Formula & Space group & Functional & Remark & Energy of mixing from Cs4Au7Sn2 and Rb4Au7Sn2 in the R-3m structure [meV/atom] \\
\hline
rhombohedral Cs$_2$Rb$_2$Au$_7$Sn$_2$ & R3m, No. 160 & LAK & doubtful: it includes the strain energy of another functional's geometry & 0.854 \\